DFT results

vdW-DF3-opt1 run on Pd3Au12In [P4/mmm], Zn substituting for Pd (site 1 of 2), 1 in 6 finished: density of states within about 0.4 eV of the Fermi level = 0.342 states/eV per atom
DFT (r2SCAN) run on La2Rh3AuSb4 [C222], Zr substituting for La, 1 in 6 finished: substitution energy = 2.70 eV
N12 run on IrRh₄ [No. 166], (10-11) surface plane, thickness t = 9.3 Å finished: density of states within about 0.2 eV of the Fermi level = 1.477 states/eV per atom
DFT-PBEsol run on CeNi₂Ge₂ [No. 139] finished: formation energy = -0.70 eV/atom
DFT (r2SCAN) run on Mn7CdO12 [Im-3], neutral Cd-on-Mn antisite (6-fold site), 40-atom cell, from the pure elements finished: formation energy = 2.94 eV
r2SCAN+D3(BJ)-ATM run on LiNbO₂ [No. 194], calcium incorporated on the niobium sublattice, 1 of 8 replaced finished: substitution energy = 2.00 eV
DFT-PBEsol run on Ca2Pt4Zn3Sn [P-4m2], neutral Ca vacancy, 30-atom cell, from the pure elements finished: formation energy = 3.82 eV
DFT-PBEsol run on FePtNi6 [P-6m2] finished: magnetic moment = 0.86 μB/atom
hybrid DFT (HSE06) run on PtNi₃ [No. 166], (10-10) surface plane, thickness t = 6.0 Å finished: magnetic moment = 0.85 μB/atom
TM run on SrMg₂PtIn [No. 107], silver incorporated on the indium sublattice, 1 of 5 replaced (remark: doubtful: it includes the strain energy of another functional's geometry) finished: substitution energy = 0.35 eV
DFT (LDA) run on AsP [No. 166], sulfur incorporated on the phosphorus sublattice, 1 of 26 replaced (remark: doubtful: it includes the strain energy of another functional's geometry) finished: substitution energy = 0.65 eV
DFT (r2SCAN) run on Y₂Pt₈P [No. 8], neutral nitrogen interstitial, periodic cell with 33 atoms finished: largest shift of a host atom = 0.264 Å
hybrid DFT (HSE06) run on Be2La2O5 [C2/c], neutral O vacancy (site 3 of 4), 36-atom cell finished: mean outward shift of the defect site's first shell of neighbours = 0.011 Å, largest shift of a host atom = 0.048 Å
optB88-vdW run on Sc₂Cu₃Ga [No. 166], cadmium incorporated on the gallium sublattice, 1 of 4 replaced finished: density of states within about 0.4 eV of the Fermi level = 0.894 states/eV per atom
hybrid DFT (HSE06) run on Mg₂Sn₃O₈ [No. 12] finished: mean distance from Sn to its 6 nearest neighbours = 2.072 Å
r2SCAN+rVV10+SOC run on LaYPd₅Ga₂ [No. 123], neutral native palladium interstitial, periodic cell with 36 atoms finished: density of states within about 0.4 eV of the Fermi level = 0.443 states/eV per atom
mTASK run on YSc2GaN4 [Pm] finished: calculated widest gap near the Fermi level = 3.000 eV, calculated gap between filled and empty levels = 3.000 eV
DFT (r2SCAN) run on MgCd₃S₃Te [No. 8], neutral sulfur-site vacancy (site 4 of 6), periodic cell with 32 atoms finished: mean outward shift of the defect site's first shell of neighbours = -0.237 Å, largest shift of a host atom = 0.755 Å
r2SCAN+D4 run on Sr₆AlGaO₂ [No. 225] finished: volume = 27.0 Å³/atom
DFT (LDA) run on HfGa7 [Fm-3m], Sn substituting for Ga (next to 12 Ga), 1 in 28 finished: density of states within about 0.4 eV of the Fermi level = 0.472 states/eV per atom
r2SCAN+SOC run on Nb₁₄WRh [No. 65] finished: density of states within about 0.4 eV of the Fermi level = 1.040 states/eV per atom
optB88-vdW run on Ge3Si5 [P2/m], P substituting for Si (site 3 of 5), 1 in 20 (remark: doubtful: it includes the strain energy of another functional's geometry) finished: substitution energy = 0.37 eV
HISS+SOC run on Ta₃TeI₇ [No. 186] finished: electron effective mass = 1.01 m_e
DFT (LDA) run on CuTl₂PbN₆O₁₂ [No. 69] finished: density of states within about 0.4 eV of the Fermi level = 0.223 states/eV per atom, largest spin moment on one atom = 0.000 μB